DFT results

crystal & system & functional & remark & energy relative to the polar phase at that lattice [meV per formula unit] \\
\hline
bulk tetragonal (P42/nmc) HfO2 & clamped to the polar phase's lattice in its (100) plane, pseudocubic indices, fourfold axis in the plane along the polar phase's long axis & r2SCAN+rVV10 & not checked against measurements & 90 \\
bulk tetragonal (P42/nmc) Hf0.5Zr0.5O2 & ordered alloy, clamped to the polar phase's lattice in its (100) plane, pseudocubic indices, fourfold axis in the plane along the polar phase's long axis & r2SCAN+rVV10 & not checked against measurements & 63 \\